Computed values

When Ag1 Br2 K1 (No. 164) (ε<sub>biax</sub> = -0.75% in the (0001) plane) is calculated with PBEsol, the lattice strain perpendicular to the (0001) planes is 0.643 %.
We ran PBE+D3(BJ) on Cr1 S4 V1 (No. 187) (ε<sub>biax</sub> = +0.75% in the (0001) plane) and found that its lattice strain perpendicular to the (0001) planes is -0.293 %.